a free-standing (100) film of 6 cation layers cut from polar orthorhombic (Pca21) HfO2, polar axis c, with 2 NH3 taken up on each face per 25 Å² cell
functional: PBEsol on r²SCAN+rVV10 geometries
remark: not checked against measurements
bulk energy difference ΔE, parent phase minus monoclinic (P21/c) phase: 60.0 meV per cation

polar o-phase (Pca21) ZrO2 (111) film with 5 layers of metal ions and vacuum on both sides, clean slab with relaxed in-plane lattice vectors, areas from the initial (as-cut) cell, polar axis along [001]
functional: r²SCAN on r²SCAN+rVV10 geometries
remark: not checked against measurements
bulk energy difference ΔE, parent phase minus monoclinic (P21/c) phase: 50.0 meV per cation
vacuum level difference between the polar faces (positive minus negative): -1.56 eV

polar o-phase (Pca21) Hf0.5Zr0.5O2 (100) film with 4 layers of metal ions and vacuum on both sides, polar axis ∥ c, alternating Hf/Zr planes, relaxed in-plane cell, as-cut areas, clean, +/− faces from as-cut P
functional: r²SCAN+rVV10
remark: not checked against measurements
bulk energy difference ΔE, parent phase minus monoclinic (P21/c) phase: 38.7 meV per cation